gas-phase protolysis Pt(CH3)Cp(OH)2 + H2O → PtCp(OH)3 + CH4 by r²SCAN-D4//ωB97X-D3(BJ) (remark: the same calculation in ωB97M-V missed its lab check on activation energies) → ΔH‡(298 K) relative to separated reactants on the singlet surface 162.6 kJ mol⁻¹
the gas-phase abstraction WH2Cp2 + F → WHCp2 + HF by ωB97M-V//ωB97X-D3(BJ) (remark: this method missed its lab check on activation energies; strong spin-orbit coupling is left out) → enthalpy of the doublet transition state relative to the separated reactants at 298 K -188.3 kJ mol⁻¹
gas-phase abstraction Nb((CH3)3CN)(N(CH3)2)3 + OH → Nb(CH3C(CH2)(CH3)N)(N(CH3)2)3 + H2O by r²SCAN-D4//ωB97X-D3(BJ) (remark: the same calculation in ωB97M-V missed its lab check on activation energies) → enthalpy of the doublet transition state relative to the separated reactants at 298 K -39.3 kJ mol⁻¹
the gas-phase insertion Ti(CH3)2Cp2 + SiCl2 → Ti(SiCl2CH3)(CH3)Cp2 by PW6B95-D3(BJ)//ωB97X-D3(BJ) (remark: the same calculation in ωB97M-V missed its lab check on activation energies) → ΔH‡(298 K) relative to separated reactants on the singlet surface -22.0 kJ mol⁻¹
gas-phase abstraction Ru(η4-C4H6)(η6-C6H5Et) + NH2 → Ru(cyclo[C(CHCH3)CHCHCHCHCH])(CH2CHCHCH2) + NH3, PhEt: ethylbenzene by ωB97M-V//ωB97X-D3(BJ) (remark: this method missed its lab check on activation energies) → enthalpy of the doublet transition state relative to the separated reactants at 298 K 17.9 kJ mol⁻¹
CrO2Cl + CH3Cl abstraction channel of the gas-phase CrO2Cl2 + CH3 reaction by PW6B95-D3(BJ)//ωB97X-D3(BJ) (remark: the same calculation in ωB97M-V missed its lab check on activation energies) → enthalpy of the doublet transition state relative to the separated reactants at 298 K -10.8 kJ mol⁻¹
the gas-phase ligand exchange InH2F + SiH4 → InH3 + SiH3F by r²SCAN-D4//ωB97X-D3(BJ) (remark: not checked against measurements) → ΔH‡(298 K) relative to separated reactants on the singlet surface -4.6 kJ mol⁻¹
gas-phase proton-transfer reaction SiCl(CH3)3 + CH3SH → Si(CH3)3(SCH3) + HCl by ωB97M-V//ωB97X-D3(BJ) (remark: this method missed its lab check on activation energies) → ΔH‡(298 K) relative to separated reactants on the singlet surface 136.5 kJ mol⁻¹
CpRu(CO)2Et + GeH4 → CpRu(CO)2H + GeH3CH2CH3 exchange in the gas phase by PBE0-D3(BJ)//ωB97X-D3(BJ) (remark: not checked against measurements; part of the path wasn't followed, so the barrier may be higher) → ΔH‡(298 K) relative to separated reactants on the singlet surface 179.0 kJ mol⁻¹
the gas-phase ligand exchange Ta(CH3)3Cl2 + SiH3N(CH3)2 → Ta(N(CH3)2)(CH3)3Cl + SiH3Cl by PBE0-D3(BJ)//ωB97X-D3(BJ) (remark: not checked against measurements) → ΔH‡(298 K) relative to separated reactants on the singlet surface 67.7 kJ mol⁻¹
the gas-phase addition MoO2Cl2 + SiH3N(CH3)2 → MoO(N(CH3)2)(SiH3O)Cl2 by CCSD(T)//ωB97X-D3(BJ) (remark: not checked against measurements; its basis overbinds saddles with such heavy atoms, so the barrier is probably too low) → ΔH‡(298 K) relative to separated reactants on the singlet surface 10.6 kJ mol⁻¹
gas-phase proton-transfer reaction PtF6 + HCOOH → Pt(HCOO)F5 + HF by PW6B95-D3(BJ)//ωB97X-D3(BJ) (remark: the same calculation in ωB97M-V missed its lab check on activation energies; strong spin-orbit coupling is left out) → H(TS) − H(separated reactants) at 298 K on the triplet (S = 1) surface 0.2 kJ mol⁻¹